Calculated properties

[rev-vdW-DF2] AlCl2 on η2-CuAl(001), Al/Cu termination, axes chosen so that b < c < a: shortest Al_ads–Al_surf distance = 2.48 Å, nearest-neighbour Al_ads–Cu_surf distance = 2.61 Å, nearest-neighbour Cl_ads–Al_surf distance = 2.50 Å, intramolecular Al–Cl bond length of the adsorbed species = 2.25 Å
[HSE06] m-zirconia, Os incorporated on the Zr sublattice, charge +3, spin 1/2, about C1 symmetry, nucleus: O with 1 Os at 1.96 Å and 2 Zr at 2.16 to 2.17 Å, 1.96 Å from the atom with the most spin: principal component of A(¹⁷O) with the smallest absolute value = 1.95 MHz, ¹⁷O A-tensor eigenvalue of intermediate magnitude = 6.81 MHz, ¹⁷O principal hyperfine coupling constant (largest in magnitude) = -12.8 MHz, A_iso^core(¹⁷O) = 1.64 MHz
[r²SCAN ΔSCF on HSE06 geometries] HfO2/SiO2 bilayer on (001)-oriented Si0.75Ge0.25 epitaxially strained to the Si lattice, Si atom (bonded to 1 H at 1.47 Å, 2 Si at 2.34 to 2.35 Å and 1 Ge at 2.39 Å; bonded to the added H; 1.5 Å into the Si0.75Ge0.25 from the Si0.75Ge0.25/SiO2 interface at the channel's upper face) at a Si vacancy with added 4 H (charge 0; 3.0 Å into the Si0.75Ge0.25 from the Si0.75Ge0.25/SiO2 interface at the channel's upper face) in a stack (remark: atoms' shifts narrowly missed their lab check; one small model of the interface; the alloy is an ordered stand-in; the frozen core made Si's shifts 12% too large in test molecules): Si 2p BE shift vs. the same atom without the defect = -0.07 eV
[optB88-vdW//rev-vdW-DF2] the reaction HI* → H* + I* on Rh(111) precovered with 3.0 CH2CHCH2 per nm², 1.01 nm² cell (remark: not checked against measurements; an adsorbed state may be short-lived): reaction energy for separately adsorbed reactants and products = -1.94 eV
[rev-vdW-DF2] elementary step AlH3(ads) + CuCl(ads) → AlH3Cl(ads) + Cu(ads) on θ-CuAl2(101) (Al/Cu termination): length of the breaking Cu-Cl bond in the transition state = 3.15 Å, Al-Cl bond length in the transition state (forming bond) = 2.58 Å, TS imaginary mode frequency with a frozen slab (absolute value) = 35 cm^-1, Q_ads^TS (Bader, net) = -2.08 e, zero-point energy contribution to the forward activation barrier = -0.01 eV
[G0W0@ωB97X-D3(BJ)//ωB97X-D3(BJ)] gaseous SnCl2(NCMe), name: (acetonitrile)dichlorotin (remark: not checked against measurements): ionization energy of occupied level 14, counted from the highest, degenerate levels grouped = 25.6 eV, ionization energy of occupied level 15, counted from the highest, degenerate levels grouped = 29.6 eV
[transition-state theory with Eckart tunneling on PBE0-D3(BJ)//ωB97X-D3(BJ)] gas-phase insertion reaction of SiF2 with BBr3 giving BBr2SiBrF2 (remark: the same calculation in ωB97M-V missed its lab check on rates; may be far slower at low pressure): common logarithm of the high-pressure limiting rate coefficient in cm³ molecule⁻¹ s⁻¹ at 100 °C = -13.7, common logarithm of the high-pressure limiting rate coefficient in cm³ molecule⁻¹ s⁻¹ at 200 °C = -13.8, common logarithm of the high-pressure limiting rate coefficient in cm³ molecule⁻¹ s⁻¹ at 300 °C = -13.8, common logarithm of the high-pressure limiting rate coefficient in cm³ molecule⁻¹ s⁻¹ at 400 °C = -13.8
[rev-vdW-DF2 on r²SCAN+rVV10 geometries] Nb2O5 in non-crystalline form, reaction Nb-O + NH3 → Nb-NH2 + H-O of one molecule with one Nb-O bond, lowest found in a search over such bonds (remark: the same calculation in r2SCAN+rVV10 missed its lab check on reaction energies; a learned potential made the glass; the search is unsure in glasses with a metal): energy change on reaction, starting from the free gas and the gas-free glass (negative when favoured) = -1.01 eV
[HSE06-D3(BJ)//r²SCAN+rVV10] hydroxylated m-HfO2(-111) surface bearing 2.3 terminal and 2.3 bridging OH plus 2.3 H2O per nm², reaction O-H* + Ta(NMe2)5 → O-Ta(NMe2)4* + HNMe2 (first ligand exchange), 1.31 nm² cell (remark: r2SCAN+rVV10 missed its lab check on barriers; the path ends above the lowest product, and the step's own rise may be far lower): overall energy barrier including desorption (largest rise from any state to a later one) = 0.58 eV
[PBEsol on r²SCAN geometries] nickel monoaluminide (NiAl) (Pm-3m, no. 221), La diffusion by exchange with a vacancy, on Ni's site, paired with a vacancy of Ni (remark: not checked against measurements; activation energies built on it missed their lab check): 3D migration barrier = 2.42 eV, peak energy of the highest impurity–vacancy exchange step, measured from the most strongly bound impurity–vacancy pair = 2.42 eV
[r²SCAN+rVV10] Ge(111) surface with each top-layer Ge bonded to one Cl, after 14.4 O/nm² are adsorbed, reaction H2O(g) → O(surface) + H2(g), 1.25 nm² cell (remark: this method missed its lab check on metals; a rebuilt layer, which a real surface needn't reach): avg. reaction energy, zero to current coverage = 0.05 eV
[PBEsol on HSE06 geometries] sapphire (alumina), Hf–vacancy complex (Hf_Al–V_O), charge 0, spin 1/2, about C1 symmetry, nucleus: O with 4 Al at 1.84 to 1.98 Å, 3.15 Å from the atom with the most spin: isotropic part of the ¹⁷O hyperfine tensor = -23.2 MHz, ¹⁷O dipolar hyperfine coupling T (A∥ = a_iso + 2T) = -3.32 MHz, oxygen-17 quadrupole coupling constant (QCC) = 1.95 MHz, Voronoi spin population of the atom = 0.030 electrons
[RPBE//rev-vdW-DF2] dissociation of adsorbed N2H4 into 2 adsorbed NH2 on Mo(321) at a Br precoverage of 6.3 nm⁻², 1.11 nm² cell: activation energy from the adsorbed reactant = 0.57 eV, activation energy of the reverse reaction from the separately adsorbed products = 3.33 eV, ΔΔE_TS (covered − clean, each vs. gas phase) = 1.11 eV
[PBEsol] AlN(10-10), with one NH2 on each top Al and one H on each top N, band of the rock of NH2 bonded to Al (6 modes per cell) at the reacting site before the step N-H* + HfCl4 → N-HfCl3* + HCl, 0.9 nm² cell (remark: not checked against measurements): infrared intensity per cell for polarization perpendicular to the surface = 91 km/mol
[HSE06] SiO2 on (111) silicon, Si atom (bonded to 4 O at 1.59 to 1.75 Å; 2.3 Å from the defect's centre; 1.8 Å into the amorphous SiO2 from the interface) at interstitial H (charge +1; 1.4 Å into the amorphous SiO2 from the interface) in a stack (remark: one small model of the interface): ground-state intrinsic atomic orbital charge q_IAO of Si = 1.84 e
[HISS] wurtzite gallium nitride, Al–Be complex (Al_Ga–Be_Ga), net spin 1 μB at charge 0 and 0 μB at charge -1 (remark: from an extrapolated curve; such barriers missed their lab check, and real ones can be far lower): Marcus activation energy for electron capture by the defect in charge state 0 = 0.69 eV, classical barrier for hole capture at charge state -1 (configuration-coordinate diagram) = 0.04 eV, hole capture barrier from Marcus theory (initial charge state -1) = 0.02 eV
[r2SCAN] ordered Hf0.5Zr0.5O2 (Pc, no. 7), Ga–La complex (Ga_Hf–La_Zr), polar orthorhombic phase, Hf and Zr in alternate (001) planes, charge -2 (remark: such values missed their lab check): defect-induced change in the 1s binding energy of one oxygen atom 3.2 Å from the center of the defect (initial-state model, relative to the perfect crystal) = -0.58 eV, defect-induced change in the 1s binding energy of one oxygen atom 3.3 Å from the center of the defect (initial-state model, relative to the perfect crystal) = -0.83 eV, defect-induced change in the 1s binding energy of one oxygen atom 3.4 Å from the center of the defect (initial-state model, relative to the perfect crystal) = -0.01 eV, defect-induced change in the 1s binding energy of one oxygen atom 3.5 Å from the center of the defect (initial-state model, relative to the perfect crystal) = -0.50 eV, defect-induced change in the 1s binding energy of one oxygen atom 3.6 Å from the center of the defect (initial-state model, relative to the perfect crystal) = -0.16 eV, defect-induced change in the 1s binding energy of one oxygen atom 3.8 Å from the center of the defect (initial-state model, relative to the perfect crystal) = -0.48 eV
[RPBE] N diffusion along the coincidence interface of Mo(110) with β-Si3N4(0001), matched at 15:2 surface cells, rotated by 19.5°, Si3N4 strained by 3.6% and 1.5% (remark: the same calculation in r2SCAN missed its lab check; an idealized interface): ΔE_seg (reference: most stable solute site in bulk Mo, negative = segregation favored) = -1.90 eV
[HSE06 + transition-state theory with r²SCAN prefactors] interstitial H in amorphous In-Ga-Sn-Zn oxide (In:Ga:Sn:Zn = 2:1:1:2), 145-atom sample no. 6 (remark: a learned potential made the glass; the activation energy is too high, to judge by measurements on In-Ga-Zn oxides): defect diffusivity at 100 °C in charge state +1, as log10(D in cm²/s) = -22.2, defect diffusivity at 200 °C in charge state +1, as log10(D in cm²/s) = -17.5, defect diffusivity at 300 °C in charge state +1, as log10(D in cm²/s) = -14.4, defect diffusivity at 400 °C in charge state +1, as log10(D in cm²/s) = -12.3
[LAK on r²SCAN geometries] am-Ga2O3, O atom (bonded to 3 Ga at 1.83 to 1.91 Å) (the 4th highest in coupling of 5 such), defect-free, quenched sample 5 (remark: such values missed their lab check; a learned potential made the glass): C_Q(¹⁷O) = 5.32 MHz
[PBEsol ΔSCF on r²SCAN+rVV10 geometries] uncovered (110) face of tantalum, F atom (in F4W; bonded to W, and to Ta of the surface; one of 3 alike) of reacted WF6 (split into F4W (on Ta) and 2 × F (on Ta)), coverage 0.81 per nm² (remark: not checked against measurements; other products may be lower): ΔBE(F 1s) vs. F bonded to W in WF6(g) (adsorbate-free surface work function Φ added) = -3.07 eV
[r²SCAN+rVV10] amorphous silicon oxycarbide with 9% C and no H (modelled as Si42C10O64), reaction Si-C + H2S → Si-SH + H-C of one molecule with one Si-C bond, at one 2.05 Å bond picked for a low transition state, with the attacked Si bonded to 2 O and 2 C, and the leaving C to 4 Si at angles of 100°, 101° and 113° to the bond, at the transition state (remark: the glass is a bond-switching model): Bader charge on the attacked Si atom = 2.89 e, QTAIM charge of the leaving C atom = -2.59 e, Bader charge on the S atom of the molecule = -0.26 e, AIM charge on the hydrogen atom being transferred = 0.14 e
[rev-vdW-DF2//r²SCAN+rVV10] clean InAs(111)B-2×2, reaction Sb(CH3)3(g) → Sb(CH3)2* + CH3* (dissociative adsorption) at two atoms of one trimer (bare As and bare As), 1.92 nm² cell (remark: r2SCAN+rVV10 missed its lab check on barriers): surface reaction barrier from the adsorbed reactant, E_act = 2.51 eV, apparent activation energy (TS relative to the separated reactants) = 2.00 eV, effective energy barrier (largest climb from any state to any later state on the path) = 2.51 eV
[ωB97M-V/C-PCM//B3LYP-D4] the aqueous cleavage of the Si-O bond of SiF3-OZr(OH)3 (a cluster model of a silicate of Zr) by OH⁻, 3 further explicit waters, etchant at 1 mol/L, an alternative to the lowest path found, associative path (remark: this method missed its lab check; the metal has fewer neighbors than in many solids, so may react far more easily than its film; the metal may hold too few waters; forms with a further bridge, which can be much lower, were left out): Gibbs energy of activation at 25 °C taken as the largest increase from the reactants or any preceding minimum = 67.3 kJ mol⁻¹
[RPBE] F at the (530)[001] Σ17 symmetric tilt GB in bcc W, one solute atom per 0.88 nm² (remark: the same calculation in r2SCAN missed its lab check): solute segregation energy to the lowest-energy site from a substitutional site in bulk W (negative if bound) = -2.79 eV
[HSE06] α-quartz SiO2 (P3221), As on Si's site next to Ga on Si's site, in its lowest form at each charge (remark: the pair may not be bound; not checked against measurements): relaxation volume of the defect with charge -2, electron chemical potential at the VBM = 23.4 Å3, relaxation volume (charge state -2, electron reservoir at the CBM) = -10.2 Å3, gradient of formation energy against tensile biaxial strain, (001) plane, charge -2, p-type limit (E_F at VBM) = -51 meV/%, dE_f/dε for uniaxial stress ∥ [100] (ε > 0 in tension, q = -2, E_F = E_VBM, min. over orientations) = -36 meV/%, max. dE_f/dε over orientations (uniaxial stress ∥ [100], tensile ε > 0, q = -2, E_F = E_VBM) = -6 meV/%
[r²SCAN+rVV10 on rev-vdW-DF2 geometries] uncoated MgO(100) substrate, ordered monolayer of the alcohol C10H5F17O (R-OH → RO* + H*, R = 1H,1H,2H,2H-perfluorodecyl, H* on a surface anion), 3.79 molecules per nm², 2 per cell (remark: not checked against measurements; protons moved, so the layer isn't quite the equation's product): ΔE_rxn per molecule (vs uncoated surface + gas, negative if favourable) = -1.64 eV
[LAK on r²SCAN geometries] amorphous Ga-Zn-O with Ga:Zn = 2:1, O atom (bonded to 2 Ga and 1 Zn; to 2 Ga and 2 Zn without the defect; 2.86 Å from the defect) at interstitial H (charge +1; as a hydroxyl; nearest metals Zn at 2.4 Å, Ga at 2.4 Å, Ga at 2.5 Å, Zn at 2.6 Å and Ga at 2.7 Å) (remark: such values missed their lab check; a learned potential made the glass): C_Q(¹⁷O) = 4.43 MHz
[DD-r²SCAN] CuAu-I ordered In0.5Ga0.5As (P-4m2, no. 115), Ir incorporated on the Ga sublattice, an ordered alloy, in its lowest form at each charge (remark: the spin is unsure; not checked against measurements): donor level (1+/0) above E_v = 0.39 eV, pressure coefficient of the energy separation from the VBM up to the (+1/0) level = -6 meV/GPa, d(E_C − E_T)/dp, +1/0 level = 106 meV/GPa
[r²SCAN molecular dynamics] β-Si3N4(0001) with 6.0 OH and 6.0 NH per nm², one impact of a neutral 50 eV Ar atom, incident along the normal, on a line that passes 1.51 Å from H 1.1 Å above the top and 0.44 Å from H 0.5 Å above the top, slab at 0 K, depths below the host's highest atom, negative above it (remark: one trajectory, not a mean): nearest-neighbor distance of the projectile at t = 34.1 fs = 1.99 Å, nearest-neighbor distance of the projectile at t = 68 fs = 2.27 Å, nearest-neighbor distance of the projectile at t = 101.6 fs = 2.09 Å, nearest-neighbor distance of the projectile at t = 138.4 fs = 2.78 Å, nearest-neighbor distance of the projectile at t = 161.6 fs = 3.15 Å
[ωB97M-V//r²SCAN+rVV10] hydroxylated bixbyite In2O3(111) with 3.4×10¹⁴ cm⁻² bridging OH groups, reaction (O)2InMe* + H2O → (O)2In(OH)* + CH4 (co-reactant's ligand exchange; following O-H* + InMe3 → O-InMe2* + CH4 and then O-H* + O-InMe2* → (O)2InMe* + CH4; the grafted In is bonded to three O of the surface), 1.78 nm² cell (remark: r2SCAN+rVV10 missed its lab check on barriers; the barrier may be largely the molecule's release from another site): surface reaction barrier from the adsorbed reactant, E_act = 2.05 eV, apparent activation energy (TS relative to the separated reactants) = 1.15 eV, ΔE‡_rev (adsorbed products) = 1.53 eV
[r2SCAN] zirconium silicate (ZrSiO4) (I4_1/amd, no. 141), Al–P complex (Al_Si–P_Si), charge 0 (remark: such values missed their lab check, which had only other elements): initial-state Zr 3d core-level shift (CLS) in binding energy vs. pristine bulk, mean over 2 atoms 2.8 Å from the defect centre = -0.09 eV, initial-state Zr 3d core-level binding-energy shift relative to the perfect crystal (single atom 4.1 Å from the defect center, lower value of the 2 inequivalent sites at that distance) = -0.22 eV, Zr 3d BE shift vs. defect-free bulk in the initial-state approximation (single atom 4.1 Å from the defect centre, higher-valued of 2 environments at this distance) = 0.20 eV